PBEsol predicts that a Ti substitutional on Zr (4-fold site) in Zr3GeO8 in I-42m (1 of 6 replaced) has a ΔE_sub of 1.4 eV. PBEsol+DMFT predicts that ferroelectric LN in R3c has a largest paramagnetic-state d-shell local moment at long times of 0.019 Bohr magnetons and a maximum instantaneous local moment of a d shell of 1.359 Bohr magnetons. HISS gives the InAl2C(10-10) surface in P6_3/mmc (5.4 Å thick film) a work function of 4.3 eV. HSE06 predicts that the KGeO6I(11-20) surface in P312 (10.1 Å thick film) has an average distance from each atom to its closest neighbor of 1.913 Å, a film thickness t from the outermost nuclear positions of 10.09 Å and a shortest interatomic distance of 1.650 Å. MACE-MPA-0 (machine-learned potential) gives ordered FeSi0.25Ge0.75 in Im-3m a ΔEf of -0.1 eV atom⁻¹. rVV10 predicts that a Cl substitutional on S (site 2 of 3) in ordered SiS1.5Se0.5 in Cm (1 of 24 replaced) has a ΔE_sub of 1.4 eV. SevenNet-0+D3(BJ) (machine-learned potential) gives ordered K1.25Na0.75O in Imm2 a ΔEf of -1.2 eV atom⁻¹. HSE06+D3(BJ) gives Zn substituting for Ga (site 4 of 4) in Ga4SeS3 in P-6m2 (1 in 24) a calculated widest gap in the density of states around EF of 1.696 eV, a calculated gap between the highest occupied and lowest unoccupied levels of 0.000 eV and a max. atomic spin moment ms of 0.119 Bohr magnetons. HSE06 predicts that a Na substitutional on Ti in C15 TiCr2 (1 of 8 replaced) has a ΔE_sub of 5.7 eV. r2SCAN gives ordered Sr0.5Ca1.5ScAg4Ge3 in Fmm2 a ΔEf of -0.3 eV atom⁻¹. PBEsol gives a Ca substitutional on Y (8-fold site) in Y5Ge3 in P6_3/mcm (1 of 20 replaced) a ΔE_sub of 0.4 eV. rev-vdW-DF2 predicts that a Na substitutional on Nb (8-fold site) in Mn5Si3-type pentaniobium trisilicide (1 of 20 replaced) has a DOS near EF (about ±0.4 eV) of 0.697 states/eV per atom.